{"compound": "Al1 In1 Te3", "space_group": "Cc, no. 9", "method": "GGA-PBEsol", "remark": "without LO-TO splitting", "highest phonon wavenumber at q = 0 (without LO–TO splitting) [cm^-1]": 341}
{"compound": "BaMgAu2Cd", "space_group": "C2", "method": "DFT-LDA", "DOS near EF (about ±0.4 eV) [states/eV per atom]": 0.471}
{"compound": "BaCdOPo", "space_group": "P63mc", "system": "neutral Ba interstitial, 32-atom cell, from the pure elements", "method": "r²SCAN", "remark": "doubtful", "defect formation enthalpy ΔHf [eV]": 1.93}
{"compound": "Nb2 S7 Se3 Sn3", "space_group": "Cm, no. 8", "method": "r²SCAN", "remark": "doubtful: the gap is so narrow that the bands may be crossed or inverted", "calculated minimum direct band gap [eV]": 0.269}